Simulation summary

1. wurtzite gallium nitride, Ca–Ga complex (Ca$_\text{Ga}$–Ga$_\text{i}$), charge 0, atom: Ga with 3 N at 1.90 to 2.17 Å and 5 Ga at 2.21 to 2.68 Å, part of the defect: DFT (r2SCAN) ground-state Bader charge of Ga 0.83 e, Bader charge difference Δq of Ga (defective minus pristine crystal) -0.78 e
2. polar orthorhombic (Pca21) Hf0.25Zr0.75O2 with Y on 12.5% of the cation sites and compensating vacancies on 3.12% of the O sites, stress-free, one quasi-random Zr21Hf7Y4O62 cell, uniform polarization reversal through the tetragonal structure: DFT-PBEsol (remark: the same calculation in r2SCAN+rVV10 missed its lab check; a more distorted form of the stress-free polar phase is lower; real films switch at far lower fields) ideal coercive field from the steepest point of the switching energy profile, forward 7.2 MV/cm, ideal coercive field from the steepest point of the switching energy profile, backward 7.2 MV/cm
3. gas-phase dissociative ionization e⁻ + PdMe2(PMe3) → PdMe2⁺ + PMe3 + 2 e⁻: B2GP-PLYP-D3(BJ)//ωB97X-D3(BJ) (remark: not checked against measurements) 0 K thermochemical limit for the reaction 9.67 eV
4. an O vacancy near the interface of monoclinic ZrO2(001) on amorphous SiO2, 1.9 Å into the amorphous SiO2 from interface 2, at a site bonded to 2 Si: hybrid DFT (HSE06) (remark: one site in one model; shallow levels aren't counted) q$_{stable}$ at E$_{F}$ = E$_{VBM}$ of monoclinic ZrO$_{2}$ 2 e, stable charge state for a Fermi level at the conduction band bottom of monoclinic ZrO$_{2}$ 0.00 e
5. MoN (Pnma), O trapped at a vacancy of N, O next to 6 Mo and 3 N: DFT (r2SCAN) (remark: not checked against measurements; the lowest interstitial has a host atom off its site, which may take a high barrier to reach; in the undisturbed crystal it would dissolve less, bind to vacancies much more strongly and perhaps move faster) binding energy of interstitial oxygen to the vacancy excluding ZPE (positive for attraction) 4.42 eV, E$_{b}$ of interstitial O to the vacancy (with ZPE, E$_{b}$ > 0 for attraction) 4.41 eV
6. amorphous 2:1:3 indium-gallium-zinc oxide, O atom (bonded to 1 In, 1 Ga and 2 Zn; 3.43 Å from the defect) at an O vacancy (charge 0; the missing O was bonded to 2 In and 1 Zn; nearest metals In at 1.7 Å, In at 2.2 Å, Zn at 2.4 Å, In at 3.0 Å and In at 3.1 Å): DFT (r2SCAN) (remark: not checked against measurements; a learned potential made the glass; with the core hole its sign may differ) initial-state ΔBE(O 1s) vs. the O mean in the defect-free film 0.41 eV, defect-induced initial-state shift in the O 1s binding energy of the same atom 0.02 eV
7. reaction of F⁻ with the SiH$_{2}$(SiH$_{3}$)–Br cluster model of halogen-etched Si that breaks the Si–Br bond in water, 3 extra explicit H2O, [etchant] = 1 M, associative pathway: DLPNO-CCSD(T)/CBS//B3LYP-D4 plus ωB97M-V/SMD solvation (remark: this method missed its lab check; no saddle was found, so a constrained structure stands in for it) Gibbs free energy of TS2 (Si–Br bond cleavage) relative to the separated reactants at 25 °C -29.2 kJ mol⁻¹
8. substitutional defect Co_Hf in an unsupported 1T-HfSe$_{2}$ sheet one monolayer thick: r2SCAN+rVV10 thermodynamically stable charge state with the Fermi level at mid-gap -1 e
9. zinc-blende gallium phosphide (F$\bar{4}$3m), substitutional Pd on the Ga site (Pd$_\text{Ga}$), charge 0, spin 3/2, about Td symmetry, nucleus: Pd with 4 P at 2.36 Å, part of the defect and with the most spin: DD-PBE0 on HSE06 geometries (remark: the ground state is unsure) site spin magnetisation (Voronoi-cell integration) 0.859 electrons
10. F adsorbed on clean Si(111)-2×2 (adatom and rest-atom structure), 1.3 atoms/nm², removal of one surface atom as SiF(g), 1.53 nm² surface cell: RPBE//r2SCAN+rVV10 (remark: not checked against measurements; an upper bound) energy cost of removal at the easiest site found, with any ligands abstracted from the surface 4.05 eV
11. formation of MoH(CH$_{2}$CHCHCH$_{2}$)$_{2}$(CH$_{3}$) from Mo(CH$_{2}$CHCHCH$_{2}$)$_{2}$ and CH$_{4}$ by gas-phase oxidative addition: r2SCAN-D4//ωB97X-D3(BJ) (remark: the same calculation in ωB97M-V missed its lab check on activation energies; one step's saddle wasn't found in DFT) TS enthalpy at 298 K relative to separated reactants (singlet pathway, step 2 of 2) 10.9 kJ mol⁻¹
12. non-crystalline Ga-Zn oxide of metal composition Ga:Zn = 1:1, Zn atom (bonded to 5 O at 1.97 to 2.48 Å), sample 7, generated by quenching, no defect introduced: LAK on r2SCAN geometries (remark: such values missed their lab check; a learned potential made the glass; the sign means little, as η is near 1) ⁶⁷Zn NQCC (C_Q) 14.9 MHz
13. zinc-blende gallium arsenide, As–B complex (As$_\text{Ga}$–B$_\text{Ga}$), charge +1, spin 1/2, about Cs symmetry, nucleus: As with 3 Ga at 2.46 to 2.47 Å and 1 As at 2.57 Å, 4.5 Å from the atom with the most spin: PBEsol on HSE06 geometries (remark: the isotropic part lacks core polarization; in a test radical the isotropic part was over 25% off the all-electron value) isotropic part of the ⁷⁵As hyperfine interaction 185 MHz, ⁷⁵As dipolar hyperfine coupling A$_{dip}$ (A∥ = A$_{iso}$ + 2A_dip) 58.7 MHz
14. silica (P3$_{1}$21), cleavage fracture on (01$\bar{1}$1) planes, α-quartz prototype, cleavage plane between layers spaced by 0.94 Å, terminating species O on each side: PBEsol on rescaled r2SCAN geometries (remark: not checked against measurements; the indices depend on the axes' setting, which may be turned 180° about c from the usual one) unrelaxed cleavage energy (total for both faces) 5.52 J/m2, maximum traction under rigid separation (estimated at the r2SCAN peak-traction opening) 42.2 GPa
15. wurtzite AlN with Li on 12.5% of the cation sites and Si on 25% of the cation sites, stress-free, one quasi-random Al30Si12Li6N48 cell: r2SCAN+rVV10 (remark: the same calculation in HSE06 missed its lab check) calculated energy band gap (counting any defect levels) 2.92 eV
16. amorphous In-Ga-Zn oxide (In:Ga:Zn = 1:1:4), O atom (neighbours Zn at 1.94 Å (which has 4 O), Zn at 2.02 Å (4 O), Zn at 2.13 Å (3 O), In at 2.15 Å (5 O); 2.59 Å from the defect) at an O vacancy (charge 0; the missing O was bonded to 1 In and 3 Zn; nearest metals Zn at 1.5 Å, Zn at 1.6 Å, Zn at 1.6 Å, In at 2.4 Å and Zn at 3.6 Å): r2SCAN with a full core hole (remark: such values missed their lab check; a learned potential made the glass) O K-edge NEXAFS onset shift referenced to the same atom without the defect -0.35 eV, shift in the center of gravity of the O K-edge absorption relative to the same atom without the defect -0.04 eV
17. B- and P-doped silica glass with B:P:Si = 3:2:14 (simulated as Si$_{28}$B$_{6}$P$_{4}$O$_{75}$), reaction Si-O + H2S → Si-SH + H-O of one molecule with one Si-O bond, one representative site, d(Si–O) = 1.62 Å, ∠Si–O–Si = 143°, attacked Si bound to 4 O, leaving O to 2 Si: transition-state theory on r2SCAN+rVV10 (remark: not checked against measurements; the glass is a bond-switching model; rough, as the saddle's unstable mode wasn't resolved; no tunnelling or back reaction) log10 prefactor (s⁻¹, incl. ZPE term, 900 °C) 11.8
18. amorphous 3:1:1 indium-gallium-zinc oxide, O atom (bonded to 2 In and 1 Ga; 2.42 Å from the defect) at interstitial H (charge +1; as a hydroxyl; nearest metals Zn at 2.3 Å, In at 2.6 Å, In at 2.6 Å, In at 2.6 Å and In at 3.0 Å): LAK on r2SCAN geometries (remark: such values missed their lab check; a learned potential made the glass; the structure isn't a minimum in HSE06; includes a lasting rearrangement of the glass; the sign means little, as η is near 1) ¹⁷O C_Q 4.42 MHz
19. H-containing amorphous SiOCN (11 at.% H, simulated as Si$_{40}$O$_{40}$N$_{18}$C$_{10}$H$_{14}$), reaction Si-N + CH3OH → Si-OCH3 + H-N of one molecule with one Si-N bond, single bond of length 1.72 Å chosen for a low saddle-point energy, nearest neighbours 1 O and 3 N for the attacked Si, 1 H and 2 Si for the leaving N, angles to the bond at the latter 116° and 116°: transition-state theory on r2SCAN+rVV10 (remark: not checked against measurements; the glass is a bond-switching model; the attacked bond doesn't fully break; no tunnelling or back reaction) log10 prefactor (s⁻¹, incl. ZPE term, 900 °C) 13.2
20. aqueous cleavage of the Si-O bond of Si(CH$_{3}$)$_{2}$-O in the ring Si(CH$_{3}$)$_{2}$O(SiH$_{2}$O)$_{2}$ (a cluster model of a low-k organosilicate) by HF$_{2}$⁻, 3 extra explicit H2O, [etchant] = 1 M, associative pathway: PBE0-D3(BJ)/SMD//B3LYP-D4 (remark: this method missed its lab check) complexation free energy at 25 °C (reactant complex minus separated reactants) 29.7 kJ mol⁻¹, ΔG$_{TS1}$ relative to the sum of the isolated reactants (Si–F bond making, T = 25 °C) 95.2 kJ mol⁻¹, G$_{rel}$ of the intermediate (adduct, 25 °C, separated reactants as reference) 72.1 kJ mol⁻¹, ΔG$_{TS2}$ (Si-O breaking + H transfer, T = 25 °C, relative to the free reactants) 72.8 kJ mol⁻¹, Gibbs energy ΔG of the post-reactive complex relative to the reactants at infinite separation (25 °C) 16.1 kJ mol⁻¹
21. diamond-cubic germanium (Fd$\bar{3}$m), S–O complex (S$_\text{Ge}$–O$_\text{i}$), lowest-energy configuration for each charge state: DD-r2SCAN ε(+/2+) − E$_{v}$ 0.11 eV, pressure coefficient of ε(+2/+1) − E$_{V}$ 9 meV/GPa, rate of change with pressure of E$_{C}$ − E$_{T}$ for the (+2/+1) level 39 meV/GPa
22. Al-doped wurtzite CdSe (P6₃mc) with Al on 1.39% of the Cd sites (2.4×10²⁰ cm⁻³), regular array of uncharged dopant atoms, r2SCAN+rVV10-optimized cell of the undoped host, spin-orbit effects omitted: TASK on r2SCAN geometries (remark: the same calculation in HSE06 missed its lab check) electron optical mass parallel to c for the rigid-band host at equal carrier concentration 0.252 m_e, rigid-band optical mass m*$_{opt}$ perpendicular to c of the undoped crystal at matched electron density 0.288 m_e
23. the reaction TaBr* → Ta* + Br* on Al-terminated Al3Ta(110) precovered with 6.5 Al per nm², 1.4 nm² cell: rev-vdW-DF2 (remark: the barrier may be too high, as the path starts above the reactants' lowest state; the surface itself rearranges) TS Ta···Br distance (bond cleavage) 3.90 Å, imaginary frequency of the transition state (magnitude, rigid slab) 24 1/cm, net charge on the adsorbate at the saddle point (Bader partitioning) -1.68 e, zero-point energy correction to the forward activation energy 0.00 eV
24. monoclinic HfO2 (P21/c), S on O's site next to Sr on Hf's site, charge -1, spin 1/2, on the O site with 3 Hf at a mean 2.08 Å, about C1 symmetry, nucleus: O with 3 Hf at 2.06 to 2.25 Å and 1 S at 2.33 Å, 2.33 Å from the atom with the most spin: r2SCAN on HSE06 geometries (remark: this charge is never the stable one) ¹⁷O nuclear quadrupole coupling e²Qq/h -3.02 MHz, site spin magnetisation (Voronoi-cell integration) 0.277 electrons